First-principles data

| Formula | Space group | System | Method | Remark | ⁹¹Zr isotropic hyperfine coupling constant [MHz] |
|---|---|---|---|---|---|
| monoclinic ZrO$_2$ | P2$_1$/c | complex of O-site N and Zr-site Mg, charge +2, spin 1/2, on the O site with 3 Zr at a mean 2.09 Å, about C1 symmetry, nucleus: Zr with 6 O at 2.00 to 2.30 Å and 1 N at 2.63 Å, 2.63 Å from the atom with the most spin | HSE06 hybrid DFT | the isotropic part is numerically unsure by about 3 MHz; the isotropic part lacks core polarization | 12.2 |